crystal  case  functional  remark  result
amorphous Ga2O3 (a-Ga2O3)  O atom (neighbours Ga at 1.82 Å (which has 4 O), Ga at 1.94 Å (5 O), Ga at 1.98 Å (6 O); 2.28 Å from the defect) at an O vacancy (charge +2; the missing O was bonded to 3 Ga; nearest metals Ga at 2.1 Å, Ga at 2.1 Å, Ga at 2.2 Å, Ga at 3.1 Å and Ga at 3.1 Å)  LAK on r²SCAN geometries  such values missed their lab check; a learned potential made the glass  quadrupole coupling C_Q of ¹⁷O 3.57 MHz; field-gradient asymmetry η 0.59
amorphous Ga-Zn oxide (Ga:Zn = 1:5)  O atom (bonded to 1 Ga and 2 Zn; 3.60 Å from the defect) at an O vacancy holding two H (charge +2; as one H on metal and a hydroxyl; the missing O was bonded to 1 Ga and 3 Zn; nearest metals Ga at 1.7 Å, Zn at 2.1 Å, Zn at 2.1 Å, Zn at 2.3 Å and Zn at 3.4 Å)  HSE06 on r²SCAN geometries  such values missed their lab check; a learned potential made the glass  quadrupole coupling C_Q of ¹⁷O 5.16 MHz
amorphous In-Ga-Zn oxide (In:Ga:Zn = 1:3:6)  O atom (bonded to 4 Zn; 3.40 Å from the defect) at interstitial H (charge +1; as a hydroxyl; nearest metals Zn at 2.5 Å, Zn at 2.5 Å, Zn at 2.6 Å, Ga at 3.1 Å and In at 3.6 Å)  HSE06 on r²SCAN geometries  such values missed their lab check; a learned potential made the glass; includes a lasting rearrangement of the glass  quadrupole coupling C_Q of ¹⁷O 1.96 MHz
In-Ga-Zn oxide (amorphous, 5:1:3 metal atomic ratio)  O atom (bonded to 2 In and 1 Zn at 1.92 to 2.10 Å), defect-free, melt-quenched sample 6  LAK on r²SCAN geometries  such values missed their lab check; a learned potential made the glass  quadrupole coupling C_Q of ¹⁷O 3.72 MHz
amorphous Ga-Zn mixed oxide with a molar Ga-to-Zn ratio of 5:1  O atom (bonded to 3 Ga and 1 Zn at 1.85 to 2.40 Å), defect-free, melt-quenched sample 3  r²SCAN with semicore states  such values missed their lab check; a learned potential made the glass  quadrupole coupling C_Q of ¹⁷O 3.71 MHz
amorphous Ga-Zn mixed oxide with a molar Ga-to-Zn ratio of 1:2  O atom (bonded to 1 Ga and 3 Zn; 3.16 Å from the defect) at an O vacancy with one H 2.8 Å away (charge -1; as H on metal; the missing O was bonded to 3 Ga; the metals nearest to the vacant site are Ga at 1.5 Å, Ga at 1.6 Å, Ga at 2.5 Å, Zn at 3.3 Å and Zn at 3.7 Å)  HSE06 on r²SCAN geometries  such values missed their lab check; a learned potential made the glass; metals trap two of the electrons, and in HSE06 such forms are almost never as stable as charge +1  quadrupole coupling C_Q of ¹⁷O -1.78 MHz
amorphous In-Ga mixed oxide with a molar In-to-Ga ratio of 1:5  O atom (bonded to 1 In and 2 Ga; 3.47 Å from the defect) at an O vacancy holding one H (charge -1; as H on metal; the missing O was bonded to 4 Ga; nearest metals Ga at 1.4 Å, Ga at 1.8 Å, Ga at 2.3 Å, Ga at 2.5 Å and Ga at 3.3 Å)  HSE06 on r²SCAN geometries  such values missed their lab check; a learned potential made the glass; it may ionize in a larger cell; metals trap two of the electrons, and in HSE06 such forms are almost never as stable as charge +1  quadrupole coupling C_Q of ¹⁷O 6.16 MHz
amorphous Ga-Zn oxide (Ga:Zn = 1:1)  O atom (bonded to 3 Ga; 3.11 Å from the defect) at an O vacancy holding two H (charge 0; as two H on metals; the missing O was bonded to 2 Ga and 1 Zn; nearest metals Ga at 1.8 Å, Ga at 1.9 Å, Zn at 2.4 Å, Zn at 2.6 Å and Ga at 3.4 Å)  LAK on r²SCAN geometries  such values missed their lab check; a learned potential made the glass; includes a lasting rearrangement of the glass  quadrupole coupling C_Q of ¹⁷O 4.79 MHz
amorphous In-Zn mixed oxide with a molar In-to-Zn ratio of 1:5  O atom (bonded to 2 In and 2 Zn; 2.86 Å from the defect) at an O vacancy (charge 0; the missing O was bonded to 4 Zn; nearest metals Zn at 1.6 Å, Zn at 1.7 Å, Zn at 1.8 Å, Zn at 2.5 Å and In at 3.0 Å)  r2SCAN  such values missed their lab check; a learned potential made the glass; it may ionize in a larger cell  quadrupole coupling C_Q of ¹⁷O 2.72 MHz; field-gradient asymmetry η 0.37
In-Ga-Zn oxide (amorphous, 1:2:1 metal atomic ratio)  O atom (bonded to 1 In and 2 Ga; 3.57 Å from the defect) at an O vacancy holding one H (charge -1; as H on metal; the missing O was bonded to 1 In, 1 Ga and 1 Zn; nearest metals In at 1.6 Å, Zn at 1.9 Å, Ga at 2.1 Å, Ga at 3.1 Å and Ga at 3.3 Å)  LAK on r²SCAN geometries  such values missed their lab check; a learned potential made the glass; it may ionize in a larger cell; metals trap two of the electrons, and in HSE06 such forms are almost never as stable as charge +1; includes a lasting rearrangement of the glass  quadrupole coupling C_Q of ¹⁷O 4.59 MHz
amorphous In-Ga-Zn oxide (In:Ga:Zn = 3:2:1)  O atom (bonded to 2 In and 2 Ga; to 2 In and 1 Ga without the defect; 3.13 Å from the defect) at an O vacancy holding one H (charge -1; as H on metal; the missing O was bonded to 2 In, 1 Ga and 1 Zn; nearest metals Zn at 1.8 Å, Ga at 2.0 Å, In at 2.2 Å, In at 2.6 Å and In at 3.3 Å)  LAK on r²SCAN geometries  such values missed their lab check; a learned potential made the glass; it may ionize in a larger cell; metals trap two of the electrons, and in HSE06 such forms are almost never as stable as charge +1; includes a lasting rearrangement of the glass  quadrupole coupling C_Q of ¹⁷O 1.50 MHz
In-Ga-Zn oxide (amorphous, 3:1:2 metal atomic ratio)  O atom (bonded to 1 In, 1 Ga and 1 Zn; 3.43 Å from the defect) at an O vacancy with one H 4.4 Å away (charge -1; as H on metal; the missing O was bonded to 3 In; the metals nearest to the vacant site are In at 1.5 Å, In at 2.2 Å, Ga at 2.5 Å, In at 2.7 Å and In at 3.5 Å)  r2SCAN  such values missed their lab check; a learned potential made the glass; it may ionize in a larger cell; metals trap two of the electrons, and in HSE06 such forms are almost never as stable as charge +1; includes a lasting rearrangement of the glass  quadrupole coupling C_Q of ¹⁷O 3.05 MHz; field-gradient asymmetry η 0.73
amorphous Ga-Zn mixed oxide with a molar Ga-to-Zn ratio of 2:1  O atom (neighbours Ga at 1.90 Å (which has 4 O), Ga at 1.90 Å (4 O), Ga at 2.01 Å (5 O), Zn at 2.22 Å (5 O); 2.72 Å from the defect) at an O vacancy (charge +2; the missing O was bonded to 2 Ga and 1 Zn; nearest metals Zn at 2.4 Å, Ga at 2.5 Å, Ga at 2.8 Å, Ga at 2.9 Å and Zn at 3.3 Å)  r2SCAN  such values missed their lab check; a learned potential made the glass  quadrupole coupling C_Q of ¹⁷O 4.49 MHz; field-gradient asymmetry η 0.37
amorphous In-Ga mixed oxide with a molar In-to-Ga ratio of 1:1  O atom (neighbours Ga at 1.99 Å (which has 5 O), In at 2.15 Å (5 O), In at 2.18 Å (6 O), In at 2.45 Å (5 O); 2.8 Å from the defect) at an O vacancy (charge +2; the missing O was bonded to 3 In; nearest metals In at 2.7 Å, In at 2.7 Å, Ga at 2.8 Å, In at 2.9 Å and In at 3.2 Å)  r2SCAN  such values missed their lab check; a learned potential made the glass  quadrupole coupling C_Q of ¹⁷O 3.97 MHz; field-gradient asymmetry η 0.57
amorphous In-Zn mixed oxide with a molar In-to-Zn ratio of 1:1  O atom (bonded to 1 In and 3 Zn; 2.96 Å from the defect) at an O vacancy holding one H (charge -1; as H on metal; the missing O was bonded to 1 In and 2 Zn; nearest metals Zn at 1.7 Å, Zn at 1.9 Å, In at 2.1 Å, Zn at 3.3 Å and Zn at 3.5 Å)  HSE06 on r²SCAN geometries  such values missed their lab check; a learned potential made the glass; it may ionize in a larger cell; metals trap two of the electrons, and in HSE06 such forms are almost never as stable as charge +1  quadrupole coupling C_Q of ¹⁷O -2.35 MHz
amorphous In-Ga-Zn oxide (In:Ga:Zn = 3:1:1)  O atom (bonded to 3 In and 1 Zn at 1.89 to 2.25 Å), defect-free, quenched sample 5  LAK on r²SCAN geometries  such values missed their lab check; a learned potential made the glass  quadrupole coupling C_Q of ¹⁷O 1.48 MHz
amorphous In-Ga-Zn oxide (In:Ga:Zn = 1:1:4)  O atom (bonded to 1 Ga and 3 Zn; 3.09 Å from the defect) at an O vacancy (charge 0; the missing O was bonded to 4 Zn; nearest metals Zn at 1.6 Å, Zn at 1.9 Å, Zn at 1.9 Å, Zn at 3.0 Å and In at 3.6 Å)  r2SCAN  such values missed their lab check; a learned potential made the glass  quadrupole coupling C_Q of ¹⁷O 1.19 MHz; field-gradient asymmetry η 0.20
amorphous In-Ga mixed oxide with a molar In-to-Ga ratio of 2:1  O atom (bonded to 1 In and 2 Ga at 1.89 to 2.14 Å), defect-free, melt-quenched sample 5  LAK on r²SCAN geometries  such values missed their lab check; a learned potential made the glass  quadrupole coupling C_Q of ¹⁷O 4.48 MHz
amorphous In2O3 (a-In2O3)  O atom (bonded to 4 In; 3.30 Å from the defect) at an O vacancy with one H 3.8 Å away (charge -1; as H on metal; the missing O was bonded to 3 In; the metals nearest to the vacant site are In at 1.8 Å, In at 1.9 Å, In at 2.2 Å, In at 3.5 Å and In at 3.5 Å)  HSE06 on r²SCAN geometries  such values missed their lab check; a learned potential made the glass; it may ionize in a larger cell; metals trap two of the electrons, and in HSE06 such forms are almost never as stable as charge +1  quadrupole coupling C_Q of ¹⁷O 2.69 MHz
amorphous In-Zn mixed oxide with a molar In-to-Zn ratio of 1:3  O atom (bonded to 2 In and 3 Zn; to 2 In and 2 Zn without the defect; 2.80 Å from the defect) at interstitial H (charge -1; as a hydroxyl; nearest metals In at 2.4 Å, In at 2.5 Å, Zn at 2.6 Å, Zn at 2.8 Å and In at 3.0 Å)  HSE06 on r²SCAN geometries  such values missed their lab check; a learned potential made the glass; it may ionize in a larger cell; metals trap two of the electrons, and in HSE06 such forms are almost never as stable as charge +1  quadrupole coupling C_Q of ¹⁷O 2.94 MHz
amorphous In-Ga mixed oxide with a molar In-to-Ga ratio of 3:1  O atom (bonded to 3 In; 2.55 Å from the defect) at an O vacancy with one H 3.6 Å away (charge -1; as H on metal; the missing O was bonded to 3 In and 1 Ga; the metals nearest to the vacant site are Ga at 1.3 Å, In at 1.7 Å, In at 2.6 Å, In at 2.6 Å and In at 3.7 Å)  HSE06 on r²SCAN geometries  such values missed their lab check; a learned potential made the glass; metals trap two of the electrons, and in HSE06 such forms are almost never as stable as charge +1  quadrupole coupling C_Q of ¹⁷O 6.14 MHz
amorphous In-Zn mixed oxide with a molar In-to-Zn ratio of 5:1  O atom (bonded to 4 In at 2.13 to 2.41 Å), defect-free, melt-quenched sample 4  LAK on r²SCAN geometries  such values missed their lab check; a learned potential made the glass  quadrupole coupling C_Q of ¹⁷O -3.16 MHz
In-Ga-Zn oxide (amorphous, 2:3:1 metal atomic ratio)  O atom (bonded to 1 In, 2 Ga and 1 Zn; to 1 In, 1 Ga and 1 Zn without the defect; 3.30 Å from the defect) at interstitial H (charge +1; as a hydroxyl; nearest metals Ga at 2.6 Å, Ga at 2.6 Å, In at 2.7 Å, Zn at 2.8 Å and Ga at 2.8 Å)  HSE06 on r²SCAN geometries  such values missed their lab check; a learned potential made the glass; includes a lasting rearrangement of the glass  quadrupole coupling C_Q of ¹⁷O -2.67 MHz
In-Ga-Zn oxide (amorphous, 2:1:3 metal atomic ratio)  O atom (bonded to 1 Ga and 3 Zn; 3.13 Å from the defect) at an O vacancy holding two H (charge +2; as one H on metal and a hydroxyl; the missing O was bonded to 3 In and 1 Zn; nearest metals In at 2.1 Å, In at 2.1 Å, Zn at 2.5 Å, In at 2.6 Å and Zn at 3.2 Å)  LAK on r²SCAN geometries  such values missed their lab check; a learned potential made the glass; the sign means little, as η is near 1  quadrupole coupling C_Q of ¹⁷O -4.09 MHz